MoO2Br2 on the (110) surface of molybdenum precovered with 3.6 C2H5 species per nm², surface cell area 1.12 nm² by RPBE//rev-vdW-DF2 (remark: the same calculation in rev-vdW-DF2 missed its lab check on clean surfaces; the layer rearranges into a higher form than its reference, and a lower one may exist; it may split as it lands) -> ΔE_ads relative to the clean surface (positive = weaker adsorption) 1.25 eV
Co(CH3NC(CH3)NCH2) adsorbed on Co/Si-terminated CoSi(100) precovered with 6.8 SiCl per nm², surface cell area 1.17 nm² by optB88-vdW//rev-vdW-DF2 (remark: the same calculation in rev-vdW-DF2 missed its lab check on clean surfaces; the layer has a lower arrangement that the search missed; it binds differently on the clean surface) -> ΔE_ads relative to the clean surface (positive = weaker adsorption) 0.20 eV
RuCl2(CO) on I-precovered Ru(0001) (4.9 I/nm²), surface cell area 1.02 nm² by r2SCAN+rVV10//rev-vdW-DF2 (remark: the same calculation in rev-vdW-DF2 missed its lab check on clean surfaces; an adsorbed state may be short-lived) -> ΔE_ads relative to the clean surface (positive = weaker adsorption) 0.80 eV
Rh(CH2CHCH2)3 adsorbed on Rh(111) precovered with 5.7 NH per nm², 1.57 nm² cell by r2SCAN+rVV10//rev-vdW-DF2 (remark: the same calculation in rev-vdW-DF2 missed its lab check on clean surfaces; it may split as it lands; the slab's lower magnetic state isn't used; it binds differently on the clean surface) -> ΔE_ads relative to the clean surface (positive = weaker adsorption) 0.73 eV
C6H6 adsorbed on the Si-terminated C54-TiSi2(111) surface precovered with 18.4 Si atoms/nm², surface cell area 1.36 nm² by r2SCAN+rVV10//rev-vdW-DF2 (remark: the same calculation in rev-vdW-DF2 missed its lab check on clean surfaces; the surface itself rearranges; the layer rearranges into a lower form than its reference; an adsorbed state may be short-lived; the layer is metastable; it binds differently on the clean surface) -> ΔE_ads relative to the clean surface (positive = weaker adsorption) -0.32 eV
PF3 on the (111) surface of iridium precovered with 5.6 CO species per nm², surface cell area 1.61 nm² by RPBE//rev-vdW-DF2 (remark: the same calculation in rev-vdW-DF2 missed its lab check on clean surfaces; the clean surface's cell may differ in width) -> ΔE_ads relative to the clean surface (positive = weaker adsorption) 0.32 eV
Al(Me-amd) adsorbed on Al-terminated θ-CuAl2(001) precovered with 8.2 N per nm², 1.46 nm² cell, Me-amd: N,N'-dimethylacetamidinate by r2SCAN+rVV10//rev-vdW-DF2 (remark: the same calculation in rev-vdW-DF2 missed its lab check on clean surfaces; the surface itself rearranges; the search may have missed a lower arrangement of the layer; may include a further rebuilding of the surface; it binds differently on the clean surface) -> ΔE_ads relative to the clean surface (positive = weaker adsorption) -0.37 eV
SiCl(ads) on Si-terminated t-MoSi2(112) with preadsorbed Si (4.8 nm⁻²), surface cell area 1.24 nm² by RPBE//rev-vdW-DF2 (remark: the same calculation in rev-vdW-DF2 missed its lab check on clean surfaces; the surface itself rearranges) -> ΔE_ads relative to the clean surface (positive = weaker adsorption) -0.40 eV
AlH(CH3)2F adsorbed on Al-terminated RuAl(100) precovered with 13.0 F per nm², surface cell area 1.07 nm² by RPBE//rev-vdW-DF2 (remark: the same calculation in rev-vdW-DF2 missed its lab check on clean surfaces; the surface itself rearranges; the layer rearranges into a higher form than its reference, and a lower one may exist; it binds differently on the clean surface) -> ΔE_ads relative to the clean surface (positive = weaker adsorption) 2.63 eV
Ni(dmap)2 adsorbed on Ni-terminated δ-Ni2Si(100) (axes b < a < c) precovered with 5.1 I per nm², 1.57 nm² cell, dmap: 1-dimethylamino-2-propoxide by rev-vdW-DF2 (remark: this method missed its lab check on clean surfaces; it binds differently on the clean surface) -> ΔE_ads relative to the clean surface (positive = weaker adsorption) 1.50 eV
Al(CH3)2(ads) on NiAl(110) (Al/Ni-terminated, precovered with Cp at 3.7 × 10¹⁴ cm⁻²), surface cell area 1.64 nm² by r2SCAN+rVV10//rev-vdW-DF2 (remark: the same calculation in rev-vdW-DF2 missed its lab check on clean surfaces; an adsorbed state may be short-lived; the clean surface's cell may differ in width) -> ΔE_ads relative to the clean surface (positive = weaker adsorption) 0.82 eV
Si3H8 adsorbed on Ni/Si-terminated NiSi(111) precovered with 2.6 Si per nm², 1.16 nm² cell by r2SCAN+rVV10//rev-vdW-DF2 (remark: the same calculation in rev-vdW-DF2 missed its lab check on clean surfaces; an adsorbed state may be short-lived) -> ΔE_ads relative to the clean surface (positive = weaker adsorption) 0.14 eV
SiH3N(CH3)2 adsorbed on Si-terminated CoSi2(111) precovered with 3.6 N(CH3)2 per nm², 1.12 nm² cell by optB88-vdW//rev-vdW-DF2 (remark: the same calculation in rev-vdW-DF2 missed its lab check on clean surfaces; it binds differently on the clean surface) -> ΔE_ads relative to the clean surface (positive = weaker adsorption) 0.44 eV